{"compound": "MoSSe", "system": "isolated sheet", "method": "revPBE", "remark": "doubtful", "IP [eV]": 5.2}
{"compound": "In2TeSe", "system": "sheet, +2% biaxial strain in its plane", "method": "PBE+D3(BJ)", "remark": "doubtful", "IP [eV]": 5.1}
{"compound": "WAsBr", "system": "sheet, +1% biaxial strain in its plane", "method": "HSE06@PBE", "remark": "doubtful", "IP [eV]": 6.0}
{"compound": "InSe", "system": "sheet", "method": "LDA", "IP [eV]": 6.2}
{"compound": "TiSn3S7Se", "system": "sheet", "method": "GGA-PBEsol", "IP [eV]": 6.5}
{"compound": "GeScSbTe4", "system": "isolated sheet", "method": "GGA-PBE", "remark": "doubtful", "IP [eV]": 5.6}
{"compound": "SnPtSe4", "system": "sheet", "method": "r²SCAN", "IP [eV]": 5.8}
{"compound": "lead sulfide", "system": "isolated sheet", "method": "GGA-PBE", "IP [eV]": 4.5}
{"compound": "BiSbSe2Te", "system": "isolated sheet", "method": "GGA-PBE", "IP [eV]": 5.7}
{"compound": "molybdenum ditelluride", "system": "isolated sheet, in-plane strain: +1.2%, biaxial", "method": "GGA-PBE", "IP [eV]": 4.9}
{"compound": "SnGeSSe", "system": "isolated sheet", "method": "HSE06", "remark": "doubtful", "IP [eV]": 4.9}
{"compound": "Zn2SeTe", "system": "sheet, on the lattice of Sn2SeTe", "method": "HSE06", "remark": "doubtful: a control may not isolate what it is meant to, or may not be quite as described", "IP [eV]": 6.0}
{"compound": "SnGeBi4Te8", "system": "isolated sheet, uniaxial Δa/a_0 = +2%, with a the shortest lattice vector", "method": "GGA-PBE", "IP [eV]": 4.2}
{"compound": "Zr2S3Se", "system": "isolated sheet", "method": "GGA-PBEsol", "IP [eV]": 6.0}
{"compound": "GeSe", "system": "sheet, -3% biaxial strain in its plane", "method": "GGA-PBEsol", "IP [eV]": 3.8}
{"compound": "HfZrSe4", "system": "sheet", "method": "r²SCAN", "IP [eV]": 5.8}
{"compound": "tungsten ditelluride", "system": "isolated sheet, in-plane strain: +1.6%, biaxial", "method": "GGA-PBEsol", "IP [eV]": 4.8}
{"compound": "copper aluminum ditelluride", "system": "isolated sheet, uniaxial strain of +6% in the sheet plane, transverse to the shortest primitive vector", "method": "GGA-PBEsol", "IP [eV]": 4.5}
{"compound": "V2S3Se", "system": "isolated sheet", "method": "r²SCAN", "remark": "doubtful", "IP [eV]": 5.9}
{"compound": "As2STe2", "system": "isolated sheet", "method": "PBE+D3(BJ)", "remark": "doubtful", "IP [eV]": 5.8}
{"compound": "BaSb2Te4", "system": "sheet", "method": "r²SCAN", "IP [eV]": 5.6}
{"compound": "MnI2", "system": "sheet, +1% uniaxial strain along a shortest lattice vector", "method": "GGA-PBE", "IP [eV]": 5.3}
{"compound": "WMoS4", "system": "sheet, +3% uniaxial strain in its plane, at right angles to a shortest lattice vector", "method": "LDA", "IP [eV]": 6.1}
{"compound": "Bi2Sb2SeS2Te3", "system": "isolated sheet", "method": "GGA-PBEsol", "IP [eV]": 5.3}